Compound & Space group & Functional & Remark & E$_{form}$ [eV atom⁻¹] \\
\hline
Ge$_{5}$S$_{2}$Se$_{2}$Te & R3m & PET-OMat-S (machine-learned potential) & - & -0.2 \\
AuAg$_{3}$V & Cmcm & SevenNet-0 (machine-learned potential) & not the ground state & 0.2 \\
InCu$_{4}$Sc & F$\bar{4}$3m & DFT-r2SCAN & - & -0.3 \\
La$_{6}$Ge$_{2}$Se$_{3}$S & C2 & DFT (LDA) & doubtful: it includes the strain energy of another functional's geometry & -1.7 \\
HgCaC$_{4}$N$_{4}$S$_{4}$ & I$\bar{4}$ & OFR2 & - & -0.1 \\
zinc pyroarsenate (Zn$_{2}$As$_{2}$O$_{7}$) & C2/m & DFT-PBEsol & - & -1.3 \\
AuCaSrP & F$\bar{4}$3m & N12 & - & -0.7 \\
IrVSi & F$\bar{4}$3m & RPA@r2SCAN & - & -0.6 \\
Zn$_{3}$Pd$_{2}$Sc$_{3}$Si & P$\bar{6}$2m & DFT (LDA) & - & -0.7 \\
La2IrNi2 & Immm & vdW-DF-C09 & - & -0.4 \\
GaScMg & P6$_{3}$/mmc & r2SCAN+D3(BJ)-ATM & - & -0.5 \\
Cd$_{3}$MgO$_{4}$ & I4/mmm & DFT-PBEsol & - & -1.4 \\
SrH$_{4}$O$_{2}$BrCl & Cm & MS0 & - & -1.5 \\
Co$_{7}$Ti & Fm$\bar{3}$m & r2SCAN+rVV10 & doubtful & -0.1 \\
AlAu$_{3}$ & Immm & DFT-HSE06 & - & -0.2 \\
RuCo$_{2}$VTa$_{2}$ & C2/m & WC & - & -0.3 \\
RuMoWTa & F$\bar{4}$3m & PET-OMAD-S (machine-learned potential) & - & -0.1 \\
Ti4C3 & C2/m & PET-MAD-S 1.6 (machine-learned potential) & - & -0.9 \\
CaBaBO$_{3}$F & P$\bar{6}$ & MS1 & - & -3.2 \\
CoRhV$_{6}$ & Pm$\bar{3}$ & DFT-r2SCAN & - & -0.3 \\
Mo5Nb3 & P4/mmm & vdW-DF-cx & doubtful: it includes the strain energy of another functional's geometry & -0.1 \\
MAX-phase GaTi$_{2}$N & - & r2SCAN+D3(BJ)-ATM & - & -1.4 \\
PtHf$_{2}$S$_{4}$Se$_{2}$ & P3m1 & rSCAN & doubtful: it includes the strain energy of another functional's geometry & -1.3 \\
Sn$_{3}$Co$_{6}$TiZr$_{2}$ & Immm & BEEF-vdW & - & -0.4 \\
BiIn$_{4}$Sb$_{3}$S$_{12}$ & Pm & r2SCAN+D3(BJ)-ATM & - & -0.6 \\
CuGe$_{2}$As$_{3}$ & Imm2 & DFT-PBEsol & - & 0.0 \\
Y$_{2}$NS & P6$_{3}$/mmc & LAK & doubtful: it includes the strain energy of another functional's geometry & -2.0 \\
AlGa$_{2}$NSb$_{2}$ & I$\bar{4}$m2 & PET-OMat-S (machine-learned potential) & - & 0.4 \\
AgCuHgGeSe4 & I-4 & DFT-r2SCAN & - & -0.3 \\
AuRu$_{2}$Ti$_{3}$ & P4/mmm & DFT-HSE06 & - & -0.7 \\
MgLu2SiO6 & I4/m & WC & doubtful: it includes the strain energy of another functional's geometry & -3.2 \\
Pt$_{2}$GeO$_{6}$ & C2/m & DFT-PBEsol & doubtful: it includes the strain energy of another functional's geometry & -0.9 \\